ordered Mg0.75Zn0.25S0.5Se0.5 (I4/mmm), +1.5% strain applied along the [100] axis / r2SCAN meta-GGA / calculated direct band gap 1.666 eV
ScGaN2 (P-4m2), +3% uniaxial strain along [100] / DFT-LDA / average volume per atom 13 Å^3/atom
PbGeMoO6 (P312) / GGA-PBE / density 6.280 g/cm³ / average distance from each atom to its closest neighbor 1.999 Å / lattice parameter along the a axis 5.172 Å / c lattice constant 5.385 Å / ⟨d⟩ from the Pb site to its 6 NNs 2.579 Å
Ag1 O3 P1 (Fd-3m) / HSE06 hybrid DFT / calculated E_gap 2.1 eV
L12 Ni3Fe / MACE-MPA-0 (machine-learned potential) (remark: without LO-TO splitting) / top zone-centre optical mode 268 1/cm
A15 Mo3Al (Pm-3n) / AM05 / N(E) within ~0.2 eV of EF 0.427 states/eV per atom
ordered Li6W0.5Mo0.5N4 (P-4m2) / GGA-PBEsol / hole effective mass (harmonic mean over directions) 1.408 mₑ
ordered Mg0.5Zn0.5O (P3m1), P3m1 ordering, 50% unlike pairs / MACE-MPA-0+D3(BJ) (machine-learned potential) / energy relative to the P3m1 ordering with 33% unlike pairs -3.004 meV atom⁻¹